DFT results

compound	symmetry	method	excess enthalpy over a mechanical mixture of Fm-3m CsF and Fm-3m KF [meV atom⁻¹]
CsK3F4	Pm-3m	PET-MAD-S 1.6+D3(BJ) (machine-learned potential)	60.00